monoclinic HfO2 in P21/c, C on O's site, on the O site with 3 Hf neighbours at a mean 2.08 Å, net spin 0 μB at charge +2 and 1 μB at charge +1, in a metastable form at charge +2
functional: HISS
remark: one charge is never the lowest (negative U); the spin is unsure; a lower electronic state was found; the host also self-traps holes; such barriers missed their lab check, and real ones can be far lower
E_b,p (classical, CC diagram, q = +1 before capture): 0.76 eV
activation barrier for capture of a hole at charge +1, Marcus model: 0.74 eV

amorphous SiO2 surface bearing 4.1 OH per square nanometer, etch step (*O)3SiF + COF2(g) → (*O)2SiF2 + *OCOF (COF2 breaking the Si-O back bond), at the Si atom initially bonded to one F (1.58 Å) and three O (1.60, 1.61, 1.63 Å), 1.63 Å bond cleaved, 1.45 nm² surface cell
functional: r2SCAN+rVV10
remark: one patch of a glass that a learned potential made; one site of one small amorphous model; the reference surface relaxed to a lower form; the surface is metastable, as it has a lower form; charges from the smooth valence density
total Bader charge of the gas-derived atoms at the transition state: -0.28 e
net Bader charge on the atoms originating from the gas, with the products adsorbed: -0.30 e

near-interface O vacancy in SiO2/Si3N4, distance to interface 2 = 4.1 Å, in a-SiO2, Si coordination number 2
functional: HSE06
remark: one site in one model
integrated spin density in charge state -1: 1 μB
smallest Si-Si interatomic distance across the vacant site (charge state -1): 4.95 Å
Hirshfeld spin moment of the Si atom carrying the most spin, charge state -1: 0.71 μB

gas-phase dissociation W(OMe)4 → W(OMe)3 + OCH3
functional: ωB97M-V//ωB97X-D3(BJ)
remark: not checked against measurements
0 K bond dissociation energy: 4.06 eV

O interstitial in low-density amorphous InGaZnO4 (5.24 g/cm³), at a site where it rests at charge 0 as a peroxide ion, with O bonded to Ga at 1.87 Å, Zn at 2.11 Å, and O bonded to Ga at 1.91 Å, In at 2.54 Å
functional: HSE06 (relaxed in HSE06)
remark: a learned potential made the glass; not checked against measurements, and a related check on crystals missed; one site in one model
trap level E_t − E_v (0/-2): 1.17 eV

gas-phase reaction Sb(NEt2)3 + H2O → Sb(NEt2)2(OH) + HNEt2
functional: transition-state theory on PBE0-D3(BJ)
remark: not checked against measurements; the barrier from the reactants' complex may be much higher
base-10 logarithm of the per-molecule reaction rate in s⁻¹ at 200 °C and p(co-reactant) = 100 Pa: -0.1
base-10 logarithm of the per-molecule reaction rate in s⁻¹ at 300 °C and p(co-reactant) = 100 Pa: 0.3
base-10 logarithm of the per-molecule reaction rate in s⁻¹ at 400 °C and p(co-reactant) = 100 Pa: 0.6

AlN, layered hexagonal, buckling suppressed by constraint, La dopant on 16.7% of cation sites, stress-free, Al40La8N48 SQS supercell, one configuration
functional: PBEsol
remark: not checked against measurements
energy relative to the wurtzite phase: 277.0 meV per formula unit

A15 Mo3Si in Pm-3n
functional: HSE06
remark: not checked against measurements
resistivity–mean free path product, constant-λ approximation: 9.63 ×10⁻¹⁶ Ω m²

gaseous Ga(acac)⁺, doublet, cation of: (acetylacetonato)gallium
functional: ωB97X-D3(BJ)
stockholder (Hirshfeld) charge on Ga: 0.77 e
q_Hirshfeld(acac): 0.23 e
Hirshfeld ρ_s(Ga): 0.84
Hirshfeld spin population on the acetylacetonato ligand: 0.16

polar orthorhombic (Pca21) ZrO2 with La on 6.25% of the cation sites and F on 3.12% of the anion sites, stress-free, one quasi-random Zr30La2O62F2 cell
functional: r2SCAN+rVV10
remark: not checked against measurements
bulk modulus (Voigt–Reuss–Hill average): 200 GPa
shear modulus (Voigt–Reuss–Hill average): 98 GPa

Si(100)-2×1:H, with a single H on every dimer atom, bis(cyclopentadienyl)dihydridomolybdenum adsorbed, 1.18 nm² periodic slab model
functional: r2SCAN+rVV10
minimum adsorbate–surface H–H distance: 2.47 Å

Zr4Al3 in P6/mmm, aluminum vacancy defect
functional: r²SCAN
remark: not checked against measurements; a lower path may exist
migration volume ΔV_m along [001]: 18.4 Å³
ν* (Vineyard), ∥ c: 930 THz
magnitude of the imaginary frequency at the saddle point along c: 5.2 THz